Crystal & Symmetry & Case & Functional & Substitution energy [eV] \\
\hline
A15 V3Sn & Pm-3n & molybdenum at the vanadium position (Mo_V), sublattice concentration 1/24 & PBEsol & -0.09 \\